crystal  space group  system  method  result
Sc5Cu4Al  #123  +4.5% uniaxial deformation along [100]  r2SCAN  density of states within about 0.2 eV of the Fermi level 0.657 states/eV per atom; energy relative to the unstrained cell 8.163 meV/atom; uniaxial stress, positive in tension 3.154 GPa
NiWSe4  #13  +1.5% strain along [100], no Poisson relaxation  HSE06  calculated band gap 0.00 eV